First-principles data

Formula & Space group & Case & Functional & Remark & Result \\
\hline
Au4Ag & I4/mmm & - & DFT (r2SCAN) & - & ρ0 × λ (∥ c) 10.60 10⁻¹⁶ Ω m² \\
Sc2N & P6_3mc, No. 186 & - & DFT (r2SCAN) & - & ρ0 × λ (∥ c) 20.23 10⁻¹⁶ Ω m² \\
VPd3Cu2 & P4/mmm, No. 123 & - & DFT (r2SCAN) & - & ρ0 × λ (∥ c) 14.60 10⁻¹⁶ Ω m² \\
Zr2Pt3Al & R-3m, No. 166 & - & DFT (r2SCAN) & - & ρ0 × λ (∥ c) 12.37 10⁻¹⁶ Ω m² \\
SrCdSi & P6_3/mmc, No. 194 & on the lattice of SrAgSi & DFT (r2SCAN) & - & ρ0 × λ (∥ c) 93.69 10⁻¹⁶ Ω m² \\
Y5Te & P4/mmm & - & DFT (PBEsol) & - & ρ0 × λ (∥ c) 17.07 10⁻¹⁶ Ω m²; Poisson's ratio (Hill) 0.272; polycrystalline longitudinal sound velocity 3.895 km/s; polycrystalline transverse sound velocity 2.180 km/s; Debye temperature (elastic) 234.1 K \\
Hf3C2 & R3m, No. 160 & - & DFT (r2SCAN) & - & ρ0 × λ (∥ c) 24.12 10⁻¹⁶ Ω m² \\
YZnGa3 & I4mm, No. 107 & - & DFT (r2SCAN) & - & ρ0 × λ (∥ c) 50.57 10⁻¹⁶ Ω m² \\
Ca2Rh3P & R-3m, No. 166 & - & DFT (r2SCAN) & - & ρ0 × λ (∥ c) 12.59 10⁻¹⁶ Ω m² \\
TiNbP2 & P-3m1 & on the lattice of TiWP2 & DFT (r2SCAN) & - & ρ0 × λ (∥ c) 12.16 10⁻¹⁶ Ω m² \\
Sr2Pt3Sn & R-3m, No. 166 & on the lattice of Sr2Rh3Sn & DFT (PBEsol) & - & ρ0 × λ (∥ c) 8.009 10⁻¹⁶ Ω m² \\
BaLaAl2Ge2 & P-3m1, No. 164 & - & DFT (r2SCAN) & - & ρ0 × λ (∥ c) 43.50 10⁻¹⁶ Ω m² \\
BaCuSi & P6_3/mmc, No. 194 & - & DFT (PBEsol) & - & ρ0 × λ (∥ c) 30.11 10⁻¹⁶ Ω m² \\
BaCu2As2 & P4/mmm, No. 123 & - & DFT (r2SCAN) & doubtful: two programs disagree under PBEsol & ρ0 × λ (∥ c) 21.17 10⁻¹⁶ Ω m² \\
MgCu & P4/mmm, No. 123 & - & DFT-LDA & - & ρ0 × λ (∥ c) 8.215 10⁻¹⁶ Ω m² \\
La2Ni3Sn & P-6m2, No. 187 & - & DFT (r2SCAN) & - & ρ0 × λ (∥ c) 32.27 10⁻¹⁶ Ω m² \\